Simulation summary

| Formula | Case | Functional | Remark | Result |
|---|---|---|---|---|
| supported Co_2 cluster on bare m-WO$_{3}$(001) | lowest in energy among the flat-lying isomers | r2SCAN+rVV10 | an atom lies within the surface | shortest Co-Co bond length in the cluster 2.53 Å; shortest interatomic distance to O in the surface 1.90 Å; cluster charge by Bader (QTAIM) partitioning 1.79 e; Σm_Hirshfeld over the cluster atoms (spin only) 4.0 μB; E$_{adh}$ (vs. isolated cluster at its as-adsorbed geometry, positive if bound) 5.77 eV |
| Co cluster of 2 atoms on β-Si$_{3}$N$_{4}$(10$\bar{1}$0) carrying 4.5 NH$_{2}$/nm² and 4.5 NH/nm² | most stable 3D or vertical isomer | r2SCAN+rVV10 | an atom lies within the surface | shortest Co-Co bond length in the cluster 2.18 Å; shortest interatomic distance to N in the surface 2.06 Å; cluster charge by Bader (QTAIM) partitioning -0.01 e; Σm_Hirshfeld over the cluster atoms (spin only) 4.1 μB; E$_{adh}$ (vs. isolated cluster at its as-adsorbed geometry, positive if bound) 2.07 eV |